DFT results

potassium hexachlorotungstate(IV) [Fm-3m, no. 225] was studied in PBE, where its net spin moment equals 0.2 μB per atom.
WLi2NaO3F3 [P2_1/m, no. 11] was studied in r2SCAN+rVV10, where its ΔH_f equals -2.8 eV/atom.
Within r2SCAN+rVV10, strontiofluorite (strontium fluoride) is found to have a net spin moment of 0.0 μB per atom.
Within r2SCAN, FeCu3Ba4O8 [P4_2/mmc, no. 131] is found to have a crystal density of 6.23 g cm⁻³, a ΔE vs. competing phases of 15 meV per atom and an E_coh of 4.94 eV/atom.
Within r2SCAN+rVV10, niobium pentabromide [C2/m, no. 12] is found to have a crystal density of 4.39 g cm⁻³, a ΔE vs. competing phases of 6 meV per atom and an E_coh of 3.37 eV/atom. In experiments on NbBr5 (phase not stated), the density is 4.36 g/cm³.
Mo2MgO4 [Fd-3m, no. 227] was studied in r2SCAN+U, where its maximum local magnetic moment equals 1.75 Bohr magnetons, its saturation magnetisation μ_0M_s equals 0.00 T and its energy by which FM order is favored over the best competing order equals -217 meV per magnetic atom.
In2BiTe2 [R-3m, no. 166] was studied in r2SCAN+rVV10, where its computed electronic band gap equals 0.0 eV.
WB2C2 [P63/mmc] was studied in HSE06, where its mean atomic volume equals 8 Å3/atom.
BaYCuCoO5 [P4mm] was studied in r2SCAN, where its mean atomic volume equals 13 Å3/atom.
NbCuBa2O6 [Fm-3m, no. 225] was studied in HSE06, where its computed electronic band gap equals 2.0 eV.
TlCrVZr [F-43m, no. 216] was studied in r2SCAN+rVV10, where its maximum local magnetic moment equals 3.55 Bohr magnetons, its saturation magnetisation μ_0M_s equals 0.00 T and its energy by which FM order is favored over the best competing order equals -667 meV per magnetic atom.
Within HSE06, tin dioxide [Cmmm, no. 65] is found to have a net spin moment of 0.0 μB per atom.
Within r2SCAN+rVV10, Mg3TeS2 [Cc, no. 9] is found to have a mean atomic volume of 26 Å3/atom.
copper(I) sulfide [P-1, no. 2] was studied in r2SCAN, where its ΔH_f equals -0.2 eV/atom. In experiments on Cu2S (chalcocite, P21/c), the formation enthalpy is -79.5 kJ/mol (298.15 K).
HgCuSeI [Pna2_1, no. 33] was studied in r2SCAN+rVV10, where its mean atomic volume equals 28 Å3/atom.
Within HSE06, Rb3AsTe4 [I-43m] is found to have a computed lowest direct bandgap of 1.02 eV.